According to M06-SX, tetragonal ZrNbSi<sub>2</sub>Sb<sub>2</sub> (P4mm, No. 99) (fixed ZrNbSi<sub>2</sub>As<sub>2</sub> cell) has a theoretical band gap of 0.00 eV.
According to HSE12s, cubic perovskite LaCuO<sub>3</sub> (at p = 4 GPa) has a theoretical band gap of 0.00 eV.
According to HSE06 hybrid DFT, fluorite-type silica has a theoretical band gap of 3.63 eV. In the lab, SiO2 (amorphous, fused silica) shows a band gap of 8.9 eV.
At the r2SCAN+D3(BJ) level, rhombohedral HfZrVS<sub>6</sub> (R3, No. 146) (fixed HfZrVSe<sub>6</sub> cell) shows a theoretical band gap of 0.00 eV.
At the r2SCAN meta-GGA level, rhombohedral MgHg<sub>3</sub>S<sub>4</sub> (R3m, No. 160) shows a theoretical band gap of 0.35 eV.
According to HSE06 hybrid DFT, rhombohedral magnesium aluminate (R3m, No. 160) (-3.6% strain applied along the [11-20] axis) has a theoretical band gap of 6.63 eV.
According to HSE06 hybrid DFT, tetragonal Ir<sub>8</sub>Ni (I4/mmm, No. 139) (-0.75% strain applied along the [100] axis) has a theoretical band gap of 0.00 eV.
According to r2SCAN+D3(BJ), monoclinic Sr<sub>2</sub>CaHf<sub>3</sub>O<sub>9</sub> (Pm, No. 6) has a theoretical band gap of 4.85 eV.
According to HISS+SOC, hexagonal Zr<sub>3</sub>Ti<sub>3</sub>Sn<sub>2</sub>Pb (P-62m, No. 189) has a theoretical band gap of 0.00 eV.
At the HSE06+D3(BJ) level, trigonal W<sub>3</sub>ZrS<sub>7</sub>Te (P3m1, No. 156) (biaxial ε<sub>∥</sub> = +0.8%, (0001) plane) shows a theoretical band gap of 0.00 eV.
According to HSE06 hybrid DFT, MnPd (P4/mmm) (+3% biaxial strain in the (001) plane) (remark: not the ground state) has a theoretical band gap of 0.00 eV.
According to HSE06 hybrid DFT, rhombohedral Mg<sub>2</sub>Mn<sub>2</sub>S<sub>3</sub>Te (R3m, No. 160) has a theoretical band gap of 1.86 eV.